DFT results

crystal, space group, system, functional, remark, result
TaNi4Ga, C2/m, -, HSE06, -, density of states within about 0.2 eV of the Fermi energy 0.314 states/eV per atom
InTe, Fm-3m, "Sb substituting for In, 6.25% Sb", WC, "doubtful: the k-mesh, or the interpolation on it, may be too coarse", density of states within about 0.4 eV of the Fermi energy 0.456 states/eV per atom
Ag2Sn3Se8, C2/m, "Al-on-Sn substitution (site 2 of 2), site fraction 1/6", PBEsol, -, substitutional energy -0.74 eV
Zr8CN7, P4/mmm, "neutral N vacancy (site 4 of 4), 32 atoms per supercell, pure elements as reference", r2SCAN, -, E_f 3.50 eV
Cs2PbBr4, C2/m, "(100) surface, 6.2 Å film", PBEsol, -, calculated bandgap 3.03 eV
Ru3CoAgAl5, Cm, "Ni-on-Ru substitution (next to 1 Ag, 7 Al, 2 Co and 4 Ru), site fraction 1/9", PBEsol, -, substitutional energy 0.52 eV
rock-salt ScN, Fm-3m, "Cd substituting for Sc, 1 in 27", PBEsol, -, substitutional energy 6.42 eV
YRh2Bi2, Pmmn, "(010) surface, 4.7 Å film", TM, doubtful: it includes the strain energy of another functional's geometry, surface energy σ 0.94 J/m^2